First-principles data

compound & symmetry & case & theory & remark & result \\
\hline
Ti$_{2}$AlN & #194 & interstitial H atom ($\mathrm{H_{i}}$), another low-energy site, H coordinated by 3 Ti, 3 Al and 1 N, 2.03 Å from the nearest ideal Ti lattice site & r²SCAN & - & minimum H-Ti distance 2.00 Å; minimum H-Al distance 2.15 Å; minimum H-N distance 2.33 Å \\
TiAl & P4/mmm & H trapped at a vacancy of Al, H next to 4 Ti & r²SCAN & run without spin, though r2SCAN would give the crystal moments & minimum H-Ti distance 2.01 Å; H–vacancy distance (vacancy on the nearest ideal Al site) 1.47 Å \\
TiC & #225 & bound H–vacancy pair, with the vacancy on the Ti site,, H with 5 Ti in its coordination shell, host C pushed out of the lattice sites & r²SCAN & - & minimum H-Ti distance 1.99 Å; H–vacancy distance (vacancy on the nearest ideal C site) 0.28 Å; H displacement from the center of the nearest Ti vacancy 2.4 Å \\
Ti$_{2}$CN & #141 & bound H–vacancy pair, with the vacancy on the N site,, nearest neighbors of H: 6 Ti & r²SCAN & - & minimum H-Ti distance 2.25 Å; H–vacancy distance (vacancy on the nearest ideal N site) 0.00 Å \\